First-principles data

crystal  system  method  remark  core-level Rh 3d5/2 binding energy (from the Fermi level, calibrated to one measured line) [eV]  core-level Rh 3d5/2 binding-energy shift (relative to the substrate's own line) [eV]  initial-state part of the Rh 3d5/2 shift (relative to the substrate's own line) [eV]  final-state (screening) part of the Rh 3d5/2 shift (relative to the substrate's own line) [eV]
clean Rh(111)  surface Rh atom (bonded to 9 Rh, and to Cl of the adsorbate; 0.2 Å above the adsorbate-free surface's top heavy atom; one of 3 alike) beside intact adsorbed InCl3, adsorbed at an areal density of 1.01/nm²  r2SCAN ΔSCF on r2SCAN+rVV10 geometries  its lab check passed, but had no case like this; at best metastable, as a reacted form is lower  306.99  -0.23  -0.34  0.11